Pb4SeTe3 (Cmmm); PBEsol (remark: without LO-TO splitting); highest zone-center phonon frequency 114 cm⁻¹